## bare Mo(110) vs. amorphous Si3N4, NH2 and NH densities 4.3 and 4.3 nm⁻², initial uptake of bis(tert-butylimido)bis(dimethylamido)molybdenum after the inhibitor ethanol (100 Pa; a layer with a one-molecule gap in each cell wherever it stays), precursor at 10 Pa
transition-state theory on r2SCAN+rVV10 (no better than guessing on published processes) results
remark: this method missed its lab check on sticking probabilities; first steps on ideal surfaces, not a film's selectivity; one patch of a glass that a learned potential made; the limits are for a further step that takes 1 s or no time; the slab has a lower form; this approach missed its lab check on selectivity; uptake on Mo(110) is rough; uptake on Si3N4 is rough
lower bound on log10(r_uptake on Mo(110) / r_uptake on Si3N4) at 350 °C: -17.7
upper limit of log10(R_Mo(110)/R_Si3N4) for uptake at 350 °C: -16.7